DFT results

| Compound | Case | Theory | Remark | Reaction energy (from the separated reactants to the product) [eV] |
|---|---|---|---|---|
| Ge(110), with one H on each top Ge atom | etch step (*Ge)(*GeH)GeH2 + H(g) → (*GeH)GeH3 + *Ge• (H• breaking the Ge-Ge back bond; once the site has reacted with 1 H2), 1.36 nm² cell | r2SCAN+rVV10 | not checked against measurements | -1.46 |